Computed values

With r²SCAN, we obtain for F at the Σ11 (113)[1-10] symmetric tilt grain boundary in fcc Au (substituting for Au 2.5 Å from the boundary plane, one solute atom per 0.71 nm²) (remark: this method missed its lab check) a segregation energy from a substitutional site in bulk Au (negative if bound) of 0.08 eV.